Simulation summary

Calculations on Sn8PbGe (#83) with MS-PBEl (remark: doubtful) yield a density of states within about 0.4 eV of the Fermi level of 0.430 states/eV per atom.
Calculations on K3Na6As2P (#71) ((010) in-plane biaxial strain of -1.5%) with r2SCAN+D3(BJ)+SOC yield a theoretical smallest direct gap of 1.294 eV.
With r²SCAN, we obtain for MgGeO3 ilmenite a formation energy of -2.4 eV/atom. In the lab, MgGeO3 (phase not stated) shows a formation enthalpy of -1208.3 kJ/mol (298 K).
Calculations on NaBeAs (#194) (using the NaBeSb cell parameters) with HSE yield a theoretical band gap of 1.8 eV.